{"compound": "rutile-structured TiO2 with Ti-site co-substitution of 2 Al and 2 Ta per 8-f.u. supercell", "system": "lowest arrangement found, stress-free, space group Imma, the ideal rutile cell's axes a ≤ b, single domain at 0 K and fixed strain", "method": "LDA", "remark": "the same calculation in r2SCAN+rVV10 missed its lab check; undoped rutile TiO2 comes out much too soft", "average static dielectric constant": 66.5, "static dielectric constant along a": 53.6, "total (electronic + ionic) dielectric constant along b": 53.6, "zero-frequency relative permittivity for E ∥ c": 92.4}